Simulation summary

Within DFT (r2SCAN), the (001) surface of Cu2HgGeSeS3 (Cm) is found to have an E_surf of 0.35 J/m^2.
Within DFT (r2SCAN), a (20-1) slab of monoclinic CuIn17Sb6S36 (No. 6) (remark: may be polar) is found to have an E_surf of 0.27 J/m^2.
A (11-26) slab of rhombohedral ScZr3Fe2Al6 (No. 160) was studied in DFT (r2SCAN), where its E_surf equals 1.80 J/m^2.
A (101) slab of orthorhombic Hf5Pt2In4 (No. 62) was studied in DFT (r2SCAN), where its E_surf equals 1.69 J/m^2.
A (11-20) slab of trigonal Cu5O3 (No. 164) was studied in DFT (r2SCAN), where its E_surf equals 0.45 J/m^2.
A (331) slab of Heusler Pd2TiSn (No. 225) was studied in DFT (r2SCAN), where its E_surf equals 1.42 J/m^2.
Within DFT (r2SCAN), a (331) slab of C15 SrIr2 is found to have an E_surf of 1.43 J/m^2.
Within DFT (r2SCAN), a (31-1) slab of monoclinic Bi2O5 (No. 15) is found to have an E_surf of 0.39 J/m^2.
Within DFT (r2SCAN), the (101) surface of Y2ThGeON4 (I4/mcm) is found to have an E_surf of 1.50 J/m^2.
Within r²SCAN+rVV10, a (001) slab of triclinic NaMoSeS (No. 2) (remark: may be polar) is found to have an E_surf of 0.79 J/m^2.
A (301) slab of tetragonal NbNi8 (No. 139) was studied in DFT (r2SCAN), where its E_surf equals 2.26 J/m^2.
Within r²SCAN+rVV10, a (110) slab of orthorhombic Cs3TaTe4 (No. 62) is found to have an E_surf of 0.24 J/m^2.
A (10-11) slab of nickeline (nickel monoarsenide) (No. 194) (NM calculation) was studied in DFT (PBEsol) (remark: perhaps lowered by a distortion), where its E_surf equals 0.96 J/m^2.
A (001) slab of monoclinic Ba3GaN3 (No. 12) was studied in DFT (r2SCAN), where its E_surf equals 0.51 J/m^2.
The (210) surface of Mo6Ni6C (Fd-3m) (no spin) was studied in DFT (r2SCAN), where its E_surf equals 3.01 J/m^2.
Within r²SCAN+rVV10, a (211) slab of orthorhombic Cs3CaSn2Br9 (No. 46) is found to have an E_surf of 0.25 J/m^2.